At the PET-OMat-S (machine-learned potential) level, ZnCdSSe (space group I212121) shows a formation energy referenced to the P-4m2 phases of Cd2SSe and Zn2SSe of 6.181 meV atom⁻¹. At the PBE+D3(BJ)+U level, ordered Zn0.75Cd0.25S0.5Se0.5 (space group Fmm2) (remark: doubtful: it includes the strain energy of another functional's geometry) shows a formation energy referenced to the P-4m2 phases of Cd2SSe and Zn2SSe of 9.329 meV atom⁻¹.